monoclinic Bi₂Sb₂Se₃Te₃ in #12, neutral interstitial selenium (Seᵢ), 30-atom cell, from the pure elements; r2SCAN+D3(BJ); E_f 1.3 eV
hexagonal Y₃CuGeS₇ in #173, substitutional chlorine on the sulfur site (Cl_S) (site 2 of 3), 1 in 28; DFT-PBEsol; ΔE_sub 0.6 eV
(100)-oriented monoclinic Pd₈AgZn₂ surface in #12, 13.1 Å film; DFT-r2SCAN; surface energy γ 1.7 J/m2
rhombohedral Sc₃CrS₆ in #148, substitutional bromine on the sulfur site (Br_S), 16.7% Br; DFT-r2SCAN; M_tot per cell 4 Bohr magnetons; largest local magnetic moment (spin contribution) 3.510 Bohr magnetons
(112̄0)-oriented hexagonal NbInS₂ surface in #187, 9.8 Å film; DFT-r2SCAN; work function Φ 4.3 eV
rhombohedral CsKIn₂F₆ in #146; AM05; calculated electronic band gap 3.1 eV
β-aluminium titanate, substitutional tellurium on the aluminum site (Te_Al), 1 in 12; DFT-HSE06 (remark: doubtful: the cell isn't fully relaxed); calculated largest eigenvalue gap in the neighborhood of the Fermi level 1.826 eV; calculated energy gap between occupied and unoccupied states 1.826 eV; M_tot per cell 1 Bohr magnetons; largest local magnetic moment (spin contribution) 0.720 Bohr magnetons
monoclinic Ti₈Co₆PdPt in #10; DFT-HSE06 (remark: doubtful: it includes the strain energy of another functional's geometry); formation energy from the elements -0.6 eV per atom
SrAl2As2 in P63/mmc, neutral Sr interstitial, 40-atom cell, from the pure elements; DFT-PBEsol; E_f 0.2 eV
trigonal Ta₄V₂C₃ in #156, substitutional hafnium on the tantalum site (Hf_Ta) (site 3 of 4), 1 in 16; r2SCAN-L; density of states within about 0.4 eV of the Fermi energy 0.426 states/eV per atom
(100)-oriented orthorhombic gallium(II) sulfide surface in #58, 10.4 Å film; mTASK; CBM depth below vacuum 3.2 eV
cubic NaRhF₆ in #225; DFT-HSE06; calculated electronic band gap 0.0 eV
rhombohedral ZnMn₂SnO₆ in #146, neutral vacant manganese site (Va_Mn) (site 1 of 2), 40-atom cell, from the pure elements; DFT-PBEsol; E_f 1.9 eV
YRhAu2 in I-4m2, neutral Rh-on-Au antisite (site 2 of 2), 32-atom cell, from the pure elements; DFT-PBEsol; E_f 0.9 eV
tetragonal Hf₂ZnIn in #123; DFT-PBEsol; lowest zone-centre optic mode frequency (negative when imaginary) 80.98 cm-1
rhombohedral CoCuSn₆ in #148; PET-OMat-S (machine-learned potential) (remark: without LO-TO splitting); highest-frequency Γ mode without LO–TO splitting 236 cm-1